Computed values

We ran r²SCAN on In2Sn [C2/m] and found that its Fermi-level DOS including spin-orbit effects is 0.44 per eV per atom.

We ran r²SCAN on Y2Si [P-62m] and found that its d ln μ/d ln V of the magnetic moment μ is 0.16 and its incompressibility K is 69.9 GPa.